With r²SCAN+rVV10, we obtain for MgY2GeO6 (R-3) a formation energy from the elements of -3.17 eV per atom. With PBEsol, we obtain for ZnPdSr$_2$N (No. 123) a formation energy from the elements of -0.42 eV per atom. With AM05, we obtain for Ru$_6$WTa (No. 123) a formation energy from the elements of -0.09 eV per atom. Calculations on SnCdCa (No. 186) with RPA@r²SCAN (remark: doubtful: it includes the strain energy of another functional's geometry) yield a formation energy from the elements of -0.53 eV per atom.